Computed values

Al₃GaP₄ (#215), Au at an interstitial site, an ordered alloy by HSE → distance from the Au atom to its nearest neighbour, P (charge +1) 2.47 Å, distance from the Au atom to its nearest neighbour, P (charge -1) 2.30 Å